DFT results

With r²SCAN with HSE06 band edges, we obtain for carbon on the nitrogen site in YWN$_3$ (P2$_1$/m) (Wyckoff position 2e at (0.63, 0.25, 0.09), chemical potentials fixed by the host's decomposition products) a defect formation enthalpy with the Fermi energy at midgap of 2.64 eV.

Calculations on a (100)-oriented surface of CaNiGa$_4$ (Cmcm) (CaNiGa$_4$ termination above CaNiGa$_4$) with DFT-r2SCAN yield a mean in-plane tensile surface stress of 1.7 N/m.

Calculations on Bi vacancy in Bi2GeO5 (Cmc21) with DFT-HSE06 (remark: further charges may be stable) yield a (3+/2+) charge transition level above the VBM of 0.50 eV, a (3+/2+) charge transition level below the CBM of 3.29 eV, a (2+/+) charge transition level above the VBM of 0.77 eV, a (2+/+) charge transition level below the CBM of 3.02 eV, a (+/3-) charge transition level above the VBM of 1.33 eV and a (+/3-) charge transition level below the CBM of 2.46 eV.

With r²SCAN+rVV10, we obtain for PdTeO$_3$ (C2/m) a distance between the nearest tellurium and oxygen atoms of 1.87 Å and a distance between the nearest palladium and oxygen atoms of 2.01 Å.